Calculated properties

HSE06 gives TiRb2BrCl5 (I4mm) (remark: doubtful: it includes the strain energy of another functional's geometry) an E_mix (ref. Rb2TiBr6 and Rb2TiCl6, both Fm-3m) of 1.749 meV per atom.